Calculations on ZrTi2V in P4/mmm with r2SCAN meta-GGA yield a reflectance trough wavelength of 520 nm and a R_min at the reflectivity dip of 50 %.
Calculations on LaPtAuIn2 in P4/nmm with r2SCAN meta-GGA yield an occupation n_5d per Au atom of 9.6, a normalized first moment of the occupied Au 5d projected density of states about E_F of -4.68 eV, an occupation n_5s per In atom of 1.2, a normalized first moment of the occupied In 5s projected density of states about E_F of -5.86 eV, an occupation n_5p per In atom of 2.2 and a normalized first moment of the occupied In 5p projected density of states about E_F of -2.86 eV.
Calculations on MnFe in P4/mmm with r2SCAN meta-GGA yield an electronic DOS at the Fermi energy of 0.42 per eV per atom.
Calculations on Sr2MgAg3Ge4 in P-4m2 with r2SCAN meta-GGA yield a heat of formation of -0.34 eV/atom.